crystal; symmetry; case; functional; remark; result
orthorhombic Ti₃MoSi₃Ge; Pmm2, orthorhombic; -; DFT (r2SCAN); -; density of electronic states g(E) within roughly 0.2 eV on either side of the Fermi level 0.540 states/eV per atom
rutile VO₂; P4₂/mnm, tetragonal; -; DFT-PBE; doubtful; density of electronic states g(E) within roughly 0.2 eV on either side of the Fermi level 0.812 states/eV per atom
hexagonal TlSr₂AsCl₂; P6̄m2, hexagonal; -; DFT (r2SCAN); -; density of electronic states g(E) within roughly 0.2 eV on either side of the Fermi level 0.638 states/eV per atom
trigonal Ge₅Si₂C; P3m1, trigonal; -; DFT (LDA); doubtful; density of electronic states g(E) within roughly 0.2 eV on either side of the Fermi level 0.067 states/eV per atom
trigonal hafnium tungsten tantalum carbide HfWTaC₃; P3m1, trigonal; -; MS2; -; density of electronic states g(E) within roughly 0.2 eV on either side of the Fermi level 0.333 states/eV per atom
monoclinic hafnium platinum selenide HfPtSe₄; C2/m, monoclinic; +1.2% biaxial strain in the (100) plane; DFT (LDA); doubtful; density of electronic states g(E) within roughly 0.2 eV on either side of the Fermi level 0.166 states/eV per atom
rhombohedral lanthanum palladium silicide LaPd₂Si; R3̄m, rhombohedral; -; DFT-PBE; -; "density of electronic states g(E) within roughly 0.2 eV on either side of the Fermi level 0.562 states/eV per atom; mean Fermi speed 5.618 10⁵ m/s"
CsBi2; Fd-3m; -; PBEsol+D3(BJ); doubtful: the k-mesh, or the interpolation on it, may be too coarse; density of electronic states g(E) within roughly 0.2 eV on either side of the Fermi level 0.705 states/eV per atom
trigonal Ga₃P₂As; P3̄m1, trigonal; -; DFT-PBEsol; -; density of electronic states g(E) within roughly 0.2 eV on either side of the Fermi level 0.439 states/eV per atom
Mn6RuPd; P-6m2; +1.5% biaxial strain in the (0001) plane; DFT-PBEsol; -; "density of electronic states g(E) within roughly 0.2 eV on either side of the Fermi level 1.111 states/eV per atom; energy relative to the unstrained structure 8.255 meV atom⁻¹; average in-plane stress (σ_xx + σ_yy)/2 (tensile > 0) 7.277 GPa"
ReSSe; -; 2D slab; WC; -; "density of electronic states g(E) within roughly 0.2 eV on either side of the Fermi level 0.591 states/eV per atom; mean in-plane stiffness (2D Young's modulus) 113.8 N/m"
HfNbN2; P4/mmm; -; DFT-PBE; -; "density of electronic states g(E) within roughly 0.2 eV on either side of the Fermi level 0.457 states/eV per atom; mean Fermi speed 7.946 10⁵ m/s"
AgAu4In; P-6m2; -; DFT-PBE; -; density of electronic states g(E) within roughly 0.2 eV on either side of the Fermi level 0.297 states/eV per atom
tetragonal intermetallic CoCu₂In; P4/mmm, tetragonal; -; DFT-PBEsol; doubtful; density of electronic states g(E) within roughly 0.2 eV on either side of the Fermi level 0.486 states/eV per atom
rhombohedral NbMoCN; R3m, rhombohedral; -2% biaxial strain in the (0001) plane; DFT (LDA); -; "density of electronic states g(E) within roughly 0.2 eV on either side of the Fermi level 0.363 states/eV per atom; mean Fermi speed 5.476 10⁵ m/s"
L12 YPt₃; Pm3̄m, cubic; -; DFT-PBE; -; "density of electronic states g(E) within roughly 0.2 eV on either side of the Fermi level 0.690 states/eV per atom; mean Fermi speed 3.999 10⁵ m/s"